α-cristobalite SiO2(101) with 4.9 single silanols per nm², band of the C-C stretch of CH3 bonded to C (mixed with the skeletal bend at C bonded to three C and Hf; 2 modes per cell) at the reacting site after the step O-H* + Hf(MeCp)2Me(OMe) → O-Hf(MeCp)2Me* + MeOH, 1.6 nm² cell by PBEsol (remark: the product may have lower forms) → mean bond distance of the stretching bonds 1.493 Å
bare Ir(111), band of the symmetric C-H stretch of CH3 bonded to Pt (2 modes per cell) at the reacting site after the step Pt(MeCp)Me3 → Pt(MeCp)Me2* + Me*, 1.0 nm² cell by rev-vdW-DF2 (remark: other bonds also changed, which the equation doesn't show; the product may have lower forms) → mean bond distance of the stretching bonds 1.101 Å
otherwise H-covered Si(110), band of the symmetric Ge-H stretch of GeH3 bonded to Ge (2 modes per cell) at the reacting site after the step Ge2H6(g) → GeH3* + GeH3* (at two bonded surface atoms (bare Ge and bare Ge)), 1.3 nm² cell by rev-vdW-DF2 (remark: the product may have lower forms) → mean bond distance of the stretching bonds 1.544 Å
amorphous HfO₂ surface carrying 6.7 × 10¹⁴ OH/cm², band of the O-H stretch of weakly hydrogen-bonded OH bonded to two Hf (the lower in wavenumber of 2 such; one mode per cell) at the reacting site after the step O-H* + HfCl4 → O-HfCl3* + HCl, 1.2 nm² supercell by r²SCAN+rVV10 (remark: one small patch, and a learned potential made the glass; the product may have lower forms) → mean bond distance of the stretching bonds 0.968 Å, Cartesian harmonic force constant k coupling the two atoms along their bond 46.5 eV/Å², H···Cl H-bond distance 2.56 Å